DFT results

formula  space group  case  experiment  functional  result
NiCN2  P-6m2  at 4 GPa  -  BEEF-vdW  magnetic moment 0.00 μB per atom
zincblende manganese monotelluride  -  -  MnTe (zincblende, F-43m): band gap = 3.2 eV (film, s-p bandgap, MBE epilayer, optical reflectance)  HSE06  calculated Eg 1.68 eV